Relaxed structures from a DFT study of these cases:
- the reaction Hf(NH3)* + NH3(g) → Hf(NH3)2* at a top Hf atom (originally bonded to 6 F) on amorphous HfOF2
- the reaction Hf(NH3)2* + 4 F* → Hf vacancy + HfF4(NH3)2(g) at a top Hf atom (originally bonded to 6 F) on amorphous HfOF2
- the reaction Hf* + 4 F* → Hf vacancy + HfF4(g) at a top Hf atom (originally bonded to 6 F) on amorphous HfOF2
- the reaction Hf* + 4 F* + 2 NH3(g) → Hf vacancy + HfF4(NH3)2(g) at a top Hf atom (originally bonded to 6 F) on amorphous HfOF2
- a top Hf atom (originally bonded to 6 F) carrying 1 NH3 on amorphous HfOF2
- a top Hf atom (originally bonded to 6 F) carrying 2 NH3 on amorphous HfOF2

They can include metastable forms and reference structures, such as a clean host or a free molecule. Learned potentials proposed many of the starting structures, and made any amorphous part.

A slab (F52H6Hf26N2O26), relaxed in r2SCAN+rVV10 with the first 36 atoms held:
112
Lattice="11.8 0 0 0 11.8 0 0 0 32.5" pbc="T T F"
F 8.302 3.018 6
F 3.425 2.494 6.614
F 1.346 1.052 7.099
F 0.21 4.776 7.08
F 6.943 0.965 7.198
F 10.165 1.207 7.404
F 5.303 10.45 7.397
O 11.278 10.572 7.471
O 2.032 9.123 7.688
Hf 8.49 2.426 7.787
F 11.496 7.227 7.981
Hf 2.991 1.745 8.289
F 5.58 5.36 8.307
F 3.144 11.524 8.331
F 10.253 3.521 8.374
Hf 11.736 0.439 8.486
Hf 0.27 9.194 8.462
Hf 3.799 9.376 8.499
O 4.122 7.472 8.623
O 7.626 3.801 8.783
Hf 11.379 5.32 8.775
F 4.939 1.356 8.904
F 7.758 10.149 8.856
Hf 6.371 11.631 8.862
F 3.465 3.66 9.016
F 1.748 5.72 8.99
F 9.46 5.774 9.131
O 8.056 1.02 9.328
O 1.35 1.747 9.431
Hf 3.831 5.732 9.371
F 10.28 8.85 9.618
Hf 7.201 5.455 9.745
O 7.505 7.398 9.68
O 0.691 10.729 9.743
O 5.174 10.18 9.813
O 10.751 1.074 10.111
F 0.128 4.135 10.292
F 2.726 9.257 10.291
Hf 8.409 8.9 10.513
F 11.494 6.654 10.566
O 5.391 5.483 10.723
F 6.239 0.19 10.885
F 9.157 10.902 10.955
Hf 8.946 1.145 11.101
F 3.411 11.632 11.095
Hf 0.344 2.274 11.215
F 3.132 6.319 11.183
F 9.842 2.932 11.333
F 7.262 2.529 11.462
F 8.004 5.152 11.576
Hf 1.567 10.546 11.613
O 2.167 2.968 11.729
F 4.782 8.188 11.683
O 7.025 9.577 11.815
Hf 5.069 10.361 11.863
F 4.747 2.535 12.142
O 0.446 9.015 12.146
O 9.218 8.159 12.203
O 0.817 0.509 12.251
Hf 11.144 7.354 12.462
Hf 4.903 6.265 12.559
F 7.798 0.629 12.739
F 10.22 0.78 12.826
O 3.164 10.068 12.898
F 5.297 0.261 13.127
O 11.681 2.937 13.108
O 10.052 5.614 13.146
F 6.132 4.43 13.151
O 6.722 6.892 13.172
Hf 6.427 2.061 13.279
Hf 3.113 3.06 13.345
O 0.735 6.07 13.313
O 3.57 4.987 13.44
Hf 7.498 8.777 13.666
F 8.07 3.177 13.83
Hf 8.07 5.396 13.811
O 5.583 9.493 13.847
F 8.639 10.483 14.005
O 3.974 7.292 14.114
Hf 11.768 1.059 14.155
F 2.053 1.588 14.349
Hf 11.376 4.56 14.277
F 10.994 8.079 14.417
F 4.844 2.475 14.559
Hf 3.693 9.205 14.561
F 1.735 4.053 14.669
Hf 2.302 6.229 14.708
F 8.55 7.262 14.708
O 0.636 11.072 14.782
F 7.082 0.963 14.966
O 1.857 8.286 15.091
F 10.059 0.541 15.283
F 9.628 4.536 15.295
F 11.529 2.61 15.516
F 7.12 5.123 15.455
Hf 0.214 9.4 15.61
F 7.399 9.48 15.737
F 0.383 5.76 15.77
F 10.06 9.899 15.995
Hf 8.392 11.317 16.016
F 3.92 10.214 16.207
H 8.55 2.447 16.324
F 3.028 5.756 16.405
H 5.585 10.957 16.656
N 8.597 1.685 16.999
N 6.338 11.488 17.099
H 5.985 0.636 17.181
H 9.527 1.733 17.406
F 0.628 9.488 17.453
H 7.952 1.915 17.748
F 8.838 10.986 17.846
H 6.442 11.112 18.037

A slab (F52H6Hf26N2O26), relaxed in r2SCAN+rVV10 with the first 36 atoms held:
112
Lattice="11.8 0 0 0 11.8 0 0 0 32.5" pbc="T T F"
F 8.302 3.018 6
F 3.425 2.494 6.614
F 1.346 1.052 7.099
F 0.21 4.776 7.08
F 6.943 0.965 7.198
F 10.165 1.207 7.404
F 5.303 10.45 7.397
O 11.278 10.572 7.471
O 2.032 9.123 7.688
Hf 8.49 2.426 7.787
F 11.496 7.227 7.981
Hf 2.991 1.745 8.289
F 5.58 5.36 8.307
F 3.144 11.524 8.331
F 10.253 3.521 8.374
Hf 11.736 0.439 8.486
Hf 0.27 9.194 8.462
Hf 3.799 9.376 8.499
O 4.122 7.472 8.623
O 7.626 3.801 8.783
Hf 11.379 5.32 8.775
F 4.939 1.356 8.904
F 7.758 10.149 8.856
Hf 6.371 11.631 8.862
F 3.465 3.66 9.016
F 1.748 5.72 8.99
F 9.46 5.774 9.131
O 8.056 1.02 9.328
O 1.35 1.747 9.431
Hf 3.831 5.732 9.371
F 10.28 8.85 9.618
Hf 7.201 5.455 9.745
O 7.505 7.398 9.68
O 0.691 10.729 9.743
O 5.174 10.18 9.813
O 10.751 1.074 10.111
F 0.141 4.11 10.254
F 2.765 9.281 10.306
Hf 8.435 8.88 10.481
O 5.39 5.465 10.733
F 11.342 6.48 10.659
F 6.314 0.164 10.909
F 9.114 10.886 10.921
Hf 8.968 1.115 11.091
Hf 0.349 2.285 11.204
F 3.108 6.31 11.186
F 3.461 11.608 11.179
F 7.267 2.528 11.469
F 9.912 2.889 11.456
F 8.042 5.136 11.567
F 4.788 8.165 11.647
Hf 1.57 10.442 11.732
O 2.123 3.11 11.753
O 0.503 8.739 11.825
O 7.036 9.537 11.757
Hf 5.049 10.343 11.872
O 1.018 0.595 12.057
F 4.745 2.514 12.144
O 9.215 8.074 12.185
Hf 4.816 6.284 12.54
Hf 11.185 7.343 12.515
F 10.379 0.52 12.576
F 7.921 0.736 12.863
O 3.236 9.972 12.934
O 6.668 6.864 13.14
F 5.421 0.277 13.17
F 6.124 4.385 13.196
Hf 6.445 2.108 13.286
O 11.722 2.73 13.295
Hf 3.108 3.028 13.336
O 0.748 6.02 13.34
O 3.563 4.959 13.462
O 9.989 5.457 13.455
Hf 7.496 8.719 13.556
Hf 7.998 5.405 13.749
O 0.564 10.605 13.686
O 5.643 9.501 13.807
F 8.775 10.437 13.781
Hf 0.12 0.74 13.936
F 8.103 3.209 13.851
O 3.978 7.296 14.117
F 2.121 1.447 14.295
Hf 11.46 4.458 14.314
F 11.154 8.275 14.416
F 4.884 2.475 14.573
F 1.764 3.924 14.747
F 8.536 7.257 14.654
Hf 3.8 9.203 14.72
Hf 2.321 6.199 14.757
F 9.952 0.82 14.869
F 7.179 0.979 15.13
O 1.917 8.181 15.165
F 7.464 5.041 15.539
Hf 0.558 9.63 15.501
F 7.616 9.493 15.583
F 2.457 10.545 15.606
Hf 8.557 11.327 15.616
F 10.535 3.554 15.768
F 0.455 5.701 15.797
F 0.332 0.064 15.881
F 10.176 10.191 15.987
F 3.13 5.653 16.397
F 4.8 9.556 16.386
H 6.174 10.667 16.932
H 9.537 1.765 17.047
H 10.537 0.509 17.258
N 9.554 0.78 17.32
N 6.986 11.178 17.316
F 0.453 9.486 17.414
H 6.642 0.264 17.675
H 7.283 10.619 18.113
H 9.285 0.722 18.296

A slab (F52H6Hf26N2O26), relaxed in r2SCAN+rVV10 with the first 36 atoms held:
112
Lattice="11.8 0 0 0 11.8 0 0 0 32.5" pbc="T T F"
F 8.302 3.018 6
F 3.425 2.494 6.614
F 1.346 1.052 7.099
F 0.21 4.776 7.08
F 6.943 0.965 7.198
F 10.165 1.207 7.404
F 5.303 10.45 7.397
O 11.278 10.572 7.471
O 2.032 9.123 7.688
Hf 8.49 2.426 7.787
F 11.496 7.227 7.981
Hf 2.991 1.745 8.289
F 5.58 5.36 8.307
F 3.144 11.524 8.331
F 10.253 3.521 8.374
Hf 11.736 0.439 8.486
Hf 0.27 9.194 8.462
Hf 3.799 9.376 8.499
O 4.122 7.472 8.623
O 7.626 3.801 8.783
Hf 11.379 5.32 8.775
F 4.939 1.356 8.904
F 7.758 10.149 8.856
Hf 6.371 11.631 8.862
F 3.465 3.66 9.016
F 1.748 5.72 8.99
F 9.46 5.774 9.131
O 8.056 1.02 9.328
O 1.35 1.747 9.431
Hf 3.831 5.732 9.371
F 10.28 8.85 9.618
Hf 7.201 5.455 9.745
O 7.505 7.398 9.68
O 0.691 10.729 9.743
O 5.174 10.18 9.813
O 10.751 1.074 10.111
F 0.021 4.191 10.34
F 2.759 9.277 10.29
F 11.508 6.615 10.454
Hf 8.421 8.881 10.498
O 5.42 5.514 10.758
F 6.484 0.054 10.916
F 9.167 10.875 11.039
Hf 8.926 1.099 11.119
Hf 0.365 2.321 11.142
F 3.167 6.368 11.178
F 3.464 11.6 11.181
F 7.182 2.565 11.469
F 9.792 2.868 11.456
O 2.177 3.156 11.571
F 8.034 5.106 11.565
F 4.872 8.191 11.666
Hf 1.547 10.488 11.715
O 0.522 8.751 11.906
O 7.102 9.454 11.884
Hf 5.065 10.301 11.888
O 0.954 0.64 12.04
F 4.712 2.612 12.09
O 9.292 8.048 12.189
Hf 11.275 7.198 12.372
Hf 4.928 6.354 12.614
F 10.261 0.654 12.922
F 7.916 0.927 12.939
O 3.211 9.925 12.863
F 5.376 0.323 13.002
O 10.102 5.396 12.976
O 0.011 2.852 13.08
Hf 3.026 3.121 13.234
O 0.77 5.839 13.242
O 6.827 6.884 13.244
Hf 6.328 2.158 13.286
F 6.151 4.505 13.269
O 3.591 5.021 13.413
Hf 8.243 5.337 13.627
Hf 7.855 8.7 13.656
O 0.662 10.703 13.653
O 5.55 9.593 13.907
Hf 0.156 0.89 13.978
F 7.934 3.261 14.033
O 3.925 7.389 14.097
F 7.712 10.741 14.123
F 2.147 1.487 14.262
Hf 11.396 4.407 14.281
F 11.141 7.721 14.352
F 4.722 2.61 14.504
F 9.757 9.573 14.549
F 1.77 3.957 14.708
Hf 2.293 6.208 14.662
F 8.694 6.981 14.736
Hf 3.455 9.302 14.716
O 1.707 8.158 14.933
F 6.559 1.012 15.113
F 4.219 11.348 15.146
F 9.53 4.604 15.221
Hf 0.078 9.474 15.166
F 11.363 2.484 15.376
Hf 6.174 10.751 15.483
F 11.278 11.593 15.594
F 0.373 5.609 15.741
F 7.245 8.92 15.682
F 1.972 10.326 15.879
H 8.9 10.811 16.063
F 3.048 5.765 16.364
F 4.789 9.326 16.367
N 8.176 11.139 16.707
H 8.399 0.312 16.897
F 11.325 9.294 16.993
H 4.395 11.785 17.333
N 5.392 11.687 17.509
H 8.334 10.616 17.563
H 5.75 0.812 17.723
H 5.489 11.112 18.339

A slab (F52H6Hf26N2O26), relaxed in r2SCAN+rVV10 with the first 36 atoms held:
112
Lattice="11.8 0 0 0 11.8 0 0 0 32.5" pbc="T T F"
F 8.302 3.018 6
F 3.425 2.494 6.614
F 1.346 1.052 7.099
F 0.21 4.776 7.08
F 6.943 0.965 7.198
F 10.165 1.207 7.404
F 5.303 10.45 7.397
O 11.278 10.572 7.471
O 2.032 9.123 7.688
Hf 8.49 2.426 7.787
F 11.496 7.227 7.981
Hf 2.991 1.745 8.289
F 5.58 5.36 8.307
F 3.144 11.524 8.331
F 10.253 3.521 8.374
Hf 11.736 0.439 8.486
Hf 0.27 9.194 8.462
Hf 3.799 9.376 8.499
O 4.122 7.472 8.623
O 7.626 3.801 8.783
Hf 11.379 5.32 8.775
F 4.939 1.356 8.904
F 7.758 10.149 8.856
Hf 6.371 11.631 8.862
F 3.465 3.66 9.016
F 1.748 5.72 8.99
F 9.46 5.774 9.131
O 8.056 1.02 9.328
O 1.35 1.747 9.431
Hf 3.831 5.732 9.371
F 10.28 8.85 9.618
Hf 7.201 5.455 9.745
O 7.505 7.398 9.68
O 0.691 10.729 9.743
O 5.174 10.18 9.813
O 10.751 1.074 10.111
F 0.145 4.146 10.288
F 2.751 9.289 10.301
Hf 8.42 8.901 10.511
F 11.498 6.664 10.575
O 5.407 5.44 10.732
F 6.236 0.189 10.892
F 9.17 10.892 10.94
Hf 8.94 1.136 11.093
F 3.429 11.649 11.144
Hf 0.352 2.272 11.196
F 3.148 6.307 11.188
F 9.791 2.945 11.283
F 7.274 2.512 11.566
F 8.02 5.066 11.561
O 2.196 2.929 11.735
F 4.818 8.153 11.657
Hf 1.605 10.57 11.657
O 7.042 9.575 11.804
Hf 5.042 10.314 11.886
O 0.493 8.996 12.089
O 0.813 0.544 12.212
F 4.824 2.534 12.22
O 9.235 8.136 12.21
Hf 11.198 7.408 12.472
Hf 4.912 6.247 12.563
F 7.808 0.557 12.754
F 10.196 0.809 12.768
O 3.194 10.015 12.935
O 10.063 5.58 13.006
O 11.641 2.976 13.057
O 6.788 6.873 13.096
F 5.315 0.219 13.187
O 0.706 6.039 13.327
Hf 6.467 1.951 13.365
Hf 3.127 2.99 13.351
F 6.15 4.554 13.381
O 3.586 4.918 13.402
Hf 8.196 5.392 13.615
Hf 7.494 8.758 13.637
O 5.603 9.475 13.826
F 8.022 3.239 13.906
F 8.683 10.428 14.014
Hf 11.681 1.089 14.131
O 3.986 7.242 14.086
Hf 11.358 4.548 14.266
F 1.995 1.561 14.361
F 11.065 8.185 14.433
O 0.376 11.046 14.492
F 4.879 2.403 14.624
F 1.717 3.999 14.618
Hf 2.329 6.132 14.687
F 8.499 7.082 14.745
Hf 3.729 9.133 14.709
F 7.214 0.931 15.049
O 1.867 8.096 15.045
F 9.949 0.636 15.22
F 9.478 4.7 15.208
F 11.44 2.712 15.469
Hf 0.47 9.462 15.59
F 7.509 9.276 15.686
F 0.384 5.659 15.786
F 2.442 10.374 15.784
F 10.219 10.021 16.082
Hf 8.482 11.168 16.057
F 3.094 5.612 16.358
F 4.702 9.099 16.414
H 5.819 0.22 16.54
H 5.789 10.428 16.935
N 6.344 11.288 17.009
F 8.789 0.638 17.466
F 0.474 9.404 17.504
H 7.983 9.055 18
N 8.58 9.876 18.033
H 6.387 11.565 17.984
H 9.539 9.55 18.126
H 8.364 10.409 18.868

A slab (F52H6Hf26N2O26), relaxed in r2SCAN+rVV10 with the first 36 atoms held:
112
Lattice="11.8 0 0 0 11.8 0 0 0 32.5" pbc="T T F"
F 8.302 3.018 6
F 3.425 2.494 6.614
F 1.346 1.052 7.099
F 0.21 4.776 7.08
F 6.943 0.965 7.198
F 10.165 1.207 7.404
F 5.303 10.45 7.397
O 11.278 10.572 7.471
O 2.032 9.123 7.688
Hf 8.49 2.426 7.787
F 11.496 7.227 7.981
Hf 2.991 1.745 8.289
F 5.58 5.36 8.307
F 3.144 11.524 8.331
F 10.253 3.521 8.374
Hf 11.736 0.439 8.486
Hf 0.27 9.194 8.462
Hf 3.799 9.376 8.499
O 4.122 7.472 8.623
O 7.626 3.801 8.783
Hf 11.379 5.32 8.775
F 4.939 1.356 8.904
F 7.758 10.149 8.856
Hf 6.371 11.631 8.862
F 3.465 3.66 9.016
F 1.748 5.72 8.99
F 9.46 5.774 9.131
O 8.056 1.02 9.328
O 1.35 1.747 9.431
Hf 3.831 5.732 9.371
F 10.28 8.85 9.618
Hf 7.201 5.455 9.745
O 7.505 7.398 9.68
O 0.691 10.729 9.743
O 5.174 10.18 9.813
O 10.751 1.074 10.111
F 0.099 4.171 10.302
F 2.794 9.275 10.319
Hf 8.429 8.899 10.428
F 11.422 6.571 10.541
O 5.389 5.489 10.732
F 6.329 0.141 10.881
F 9.187 10.878 11.007
Hf 8.937 1.098 11.129
Hf 0.369 2.314 11.156
F 3.138 6.338 11.191
F 3.409 11.572 11.171
F 9.834 2.862 11.443
F 7.275 2.456 11.518
O 2.201 3.074 11.648
F 8.001 5.09 11.563
F 4.861 8.175 11.718
O 7.031 9.537 11.747
Hf 1.544 10.46 11.744
O 0.52 8.755 11.842
Hf 5.024 10.308 11.842
O 0.895 0.609 12.065
F 4.737 2.483 12.117
O 9.22 8.123 12.135
Hf 11.188 7.266 12.438
Hf 4.857 6.255 12.581
F 7.824 0.58 12.86
F 5.298 0.203 13.033
F 10.2 0.675 13.019
O 3.27 9.938 12.959
O 11.779 2.872 13.084
O 10.042 5.513 13.144
F 6.146 4.326 13.173
O 6.729 6.766 13.153
Hf 6.366 1.996 13.311
Hf 3.086 3.048 13.293
O 0.721 5.996 13.334
Hf 7.578 8.571 13.426
O 3.576 4.966 13.459
O 0.633 10.683 13.703
Hf 8.076 5.244 13.835
Hf 0.138 0.939 13.998
F 8.008 3.064 13.957
O 3.931 7.345 14.083
O 5.806 9.469 14.057
F 2.144 1.455 14.288
Hf 11.356 4.451 14.295
F 11.036 8.312 14.253
F 4.78 2.468 14.529
F 1.741 3.96 14.68
Hf 2.302 6.187 14.714
F 8.603 7.211 14.662
F 8.224 10.068 14.654
Hf 3.66 9.245 14.795
F 6.697 0.789 15.051
O 1.819 8.172 15.11
F 9.579 4.502 15.295
Hf 0.404 9.612 15.349
F 4.497 11.174 15.338
F 11.351 2.458 15.375
F 7.091 5.251 15.482
F 11.523 11.664 15.738
F 0.364 5.634 15.772
Hf 6.424 10.64 15.85
F 2.204 10.389 15.97
H 8.706 0.554 16.237
F 3.034 5.729 16.409
F 4.919 9.011 16.397
H 7.081 7.876 16.588
F 10.836 9.356 16.72
H 9.242 10.937 16.818
N 8.422 11.542 16.779
H 8.451 8.723 16.854
N 7.434 8.783 16.89
F 5.934 11.135 17.628
H 8.235 0.074 17.72
H 7.157 8.864 17.865

A slab (F52H6Hf26N2O26), relaxed in r2SCAN+rVV10 with the first 36 atoms held:
112
Lattice="11.8 0 0 0 11.8 0 0 0 32.5" pbc="T T F"
F 8.302 3.018 6
F 3.425 2.494 6.614
F 1.346 1.052 7.099
F 0.21 4.776 7.08
F 6.943 0.965 7.198
F 10.165 1.207 7.404
F 5.303 10.45 7.397
O 11.278 10.572 7.471
O 2.032 9.123 7.688
Hf 8.49 2.426 7.787
F 11.496 7.227 7.981
Hf 2.991 1.745 8.289
F 5.58 5.36 8.307
F 3.144 11.524 8.331
F 10.253 3.521 8.374
Hf 11.736 0.439 8.486
Hf 0.27 9.194 8.462
Hf 3.799 9.376 8.499
O 4.122 7.472 8.623
O 7.626 3.801 8.783
Hf 11.379 5.32 8.775
F 4.939 1.356 8.904
F 7.758 10.149 8.856
Hf 6.371 11.631 8.862
F 3.465 3.66 9.016
F 1.748 5.72 8.99
F 9.46 5.774 9.131
O 8.056 1.02 9.328
O 1.35 1.747 9.431
Hf 3.831 5.732 9.371
F 10.28 8.85 9.618
Hf 7.201 5.455 9.745
O 7.505 7.398 9.68
O 0.691 10.729 9.743
O 5.174 10.18 9.813
O 10.751 1.074 10.111
F 0.09 4.178 10.307
F 2.78 9.282 10.309
F 11.43 6.581 10.544
Hf 8.416 8.896 10.472
O 5.394 5.496 10.738
F 6.385 0.099 10.886
F 9.164 10.882 11.022
Hf 8.937 1.106 11.116
Hf 0.361 2.319 11.15
F 3.132 6.33 11.188
F 3.423 11.583 11.182
F 7.247 2.494 11.439
F 9.844 2.865 11.444
O 2.192 3.108 11.626
F 8.011 5.115 11.566
F 4.826 8.174 11.696
Hf 1.541 10.47 11.728
O 7.031 9.47 11.807
O 0.512 8.768 11.852
Hf 5.048 10.309 11.852
O 0.903 0.618 12.058
F 4.723 2.522 12.08
O 9.228 8.126 12.187
Hf 11.195 7.267 12.441
Hf 4.869 6.288 12.575
F 7.841 0.698 12.846
O 3.236 9.932 12.933
F 5.35 0.263 13.004
F 10.22 0.668 13.014
O 0.003 2.868 13.087
F 6.166 4.305 13.14
O 10.104 5.453 13.084
O 6.726 6.781 13.196
Hf 6.379 2.088 13.256
Hf 3.083 3.07 13.263
O 0.75 6.025 13.353
O 3.596 4.989 13.459
Hf 7.63 8.548 13.557
O 0.675 10.701 13.719
Hf 8.125 5.236 13.8
F 8.08 3.076 13.871
O 5.685 9.556 13.912
Hf 0.149 0.941 13.993
O 3.952 7.366 14.11
F 2.165 1.47 14.273
Hf 11.392 4.452 14.286
F 11.038 8.342 14.266
F 8.106 10.48 14.266
F 4.782 2.491 14.505
F 8.755 7.088 14.574
F 1.774 3.971 14.685
Hf 2.323 6.193 14.727
Hf 3.629 9.267 14.743
F 6.725 0.877 15.065
O 1.828 8.185 15.11
F 4.422 11.287 15.175
F 9.626 4.493 15.277
F 11.411 2.455 15.389
F 7.13 5.107 15.432
Hf 0.413 9.618 15.357
Hf 6.377 10.668 15.538
F 7.273 8.788 15.691
F 11.487 11.657 15.729
F 0.399 5.638 15.78
F 2.218 10.391 16.02
H 8.837 0.015 16.375
F 3.048 5.744 16.434
F 4.938 9.306 16.417
H 8.965 10.244 16.744
F 10.939 9.351 16.8
N 8.336 11.047 16.819
H 4.579 11.782 17.304
N 5.579 11.724 17.483
H 5.917 0.878 17.579
H 8.3 11.275 17.807
H 5.698 11.252 18.373

A slab (F52H6Hf26N2O26), relaxed in r2SCAN+rVV10 with the first 36 atoms held:
112
Lattice="11.8 0 0 0 11.8 0 0 0 32.5" pbc="T T F"
F 8.302 3.018 6
F 3.425 2.494 6.614
F 1.346 1.052 7.099
F 0.21 4.776 7.08
F 6.943 0.965 7.198
F 10.165 1.207 7.404
F 5.303 10.45 7.397
O 11.278 10.572 7.471
O 2.032 9.123 7.688
Hf 8.49 2.426 7.787
F 11.496 7.227 7.981
Hf 2.991 1.745 8.289
F 5.58 5.36 8.307
F 3.144 11.524 8.331
F 10.253 3.521 8.374
Hf 11.736 0.439 8.486
Hf 0.27 9.194 8.462
Hf 3.799 9.376 8.499
O 4.122 7.472 8.623
O 7.626 3.801 8.783
Hf 11.379 5.32 8.775
F 4.939 1.356 8.904
F 7.758 10.149 8.856
Hf 6.371 11.631 8.862
F 3.465 3.66 9.016
F 1.748 5.72 8.99
F 9.46 5.774 9.131
O 8.056 1.02 9.328
O 1.35 1.747 9.431
Hf 3.831 5.732 9.371
F 10.28 8.85 9.618
Hf 7.201 5.455 9.745
O 7.505 7.398 9.68
O 0.691 10.729 9.743
O 5.174 10.18 9.813
O 10.751 1.074 10.111
F 0.072 4.184 10.314
F 2.776 9.262 10.306
Hf 8.429 8.886 10.471
F 11.414 6.574 10.561
O 5.396 5.474 10.728
F 6.339 0.136 10.9
F 9.191 10.885 11.033
Hf 8.935 1.093 11.129
Hf 0.366 2.33 11.144
F 3.144 6.328 11.189
F 3.376 11.557 11.157
F 7.272 2.471 11.492
F 9.855 2.841 11.487
O 2.202 3.118 11.586
F 8.017 5.093 11.561
F 4.84 8.157 11.701
Hf 1.531 10.467 11.708
O 0.522 8.752 11.836
O 7.05 9.516 11.774
Hf 5.053 10.326 11.853
O 0.897 0.627 12.046
F 4.722 2.572 12.063
O 9.228 8.135 12.187
Hf 11.183 7.283 12.459
Hf 4.892 6.252 12.562
F 7.79 0.615 12.875
O 3.234 9.934 12.949
F 5.161 0.302 13.001
F 10.191 0.712 13.088
O 0.059 2.884 13.093
F 6.155 4.342 13.143
O 10.101 5.459 13.1
Hf 3.056 3.085 13.246
O 6.746 6.782 13.158
Hf 6.32 2.035 13.264
O 3.573 4.996 13.446
O 0.753 6.037 13.379
Hf 7.552 8.587 13.538
O 0.615 10.698 13.655
Hf 8.116 5.254 13.809
O 5.698 9.633 13.818
Hf 0.18 0.943 13.982
F 7.976 3.031 13.97
O 4.044 7.324 14.147
F 2.192 1.455 14.257
Hf 11.397 4.464 14.295
F 11.132 8.338 14.306
F 4.753 2.531 14.492
F 8.429 10.262 14.473
F 8.731 7.134 14.568
F 1.777 3.966 14.706
Hf 2.347 6.192 14.747
Hf 3.831 9.244 14.668
F 6.512 0.724 15.014
O 1.957 8.187 15.152
H 8.908 0.914 15.263
F 9.614 4.481 15.272
Hf 0.581 9.629 15.311
F 11.348 2.433 15.365
F 7.131 5.188 15.445
F 6.991 8.679 15.655
F 2.434 10.521 15.699
F 0.405 5.631 15.797
F 11.703 11.675 15.773
Hf 6.995 10.754 15.991
N 8.768 0.49 16.178
F 4.959 10.187 16.183
F 3.072 5.718 16.442
H 9.69 0.181 16.48
H 8.492 1.25 16.795
F 11.226 9.357 16.859
H 9.422 9.534 17.11
N 8.471 9.726 17.442
H 8.079 8.819 17.683
F 6.563 11.532 17.68
H 8.556 10.256 18.303
